First-principles data

Crystal & Symmetry & Method & Remark & Result & experiment \\
\hline
CsAl$_{2}$Ge$_{3}$SiTe$_{2}$ & Amm2 & DFT (r2SCAN) & - & computed band gap 0.0 eV & - \\
HgCrO4 & Pmn21 & r2SCAN+rVV10 & - & mass density 6.26 g cm⁻³; E$_{compound}$ − E$_{competing}$ phases 14 meV atom⁻¹; cohesive energy (E$_{coh}$) 3.99 eV atom⁻¹ & HgCrO4 (monoclinic): density = 6.06 g/cm³ (298 K) \\
Fe$_{2}$Se$_{3}$ (ferric selenide) & Imm2 & DFT (r2SCAN) & - & mass density 4.74 g cm⁻³; cohesive energy (E$_{coh}$) 3.69 eV atom⁻¹ & - \\
Hg$_{3}$RhSe$_{2}$F$_{5}$ & Cm & r2SCAN+D4 & - & magnetization M 0.0 μB/atom & - \\
NbNiP$_{8}$ & P$\bar{3}$1c & DFT (PBEsol) & - & volume 15 A^3/atom & - \\
Na$_{2}$AgBi & P4/mmm & r2SCAN+rVV10 & - & volume 25 A^3/atom & - \\
Ca4MgHg5 & P4/mmm & DFT (r2SCAN) & - & volume 25 A^3/atom & - \\
rock-salt TlBr & Fm-3m & r2SCAN, of the electrons alone & - & n$_{max}$ − n$_{min}$ 0.000; optical index n 2.172 & TlBr (Pm-3m): refractive index = 2.37 \\
A-lanthanum(III) oxide(11$\bar{2}$2) & - & DFT (r2SCAN) & - & surface energy γ 1.0 J m-2 & - \\
RuPo$_{2}$ & Pnnm & DFT (r2SCAN) & - & magnetization M 0.0 μB/atom & - \\
La2 Ru3 U1 & P6$_{3}$/mmc, no. 194 & DFT (r2SCAN) & the magnetic order is undecided & magnetization M 0.0 μB/atom & - \\
K2CrO4 & Pnma & r2SCAN, of the electrons alone, at long wavelengths & - & n$_{max}$ − n$_{min}$ 0.018; optical index n 1.660 & refractive index = 1.7261 (tarapacaite, at 589 nm) \\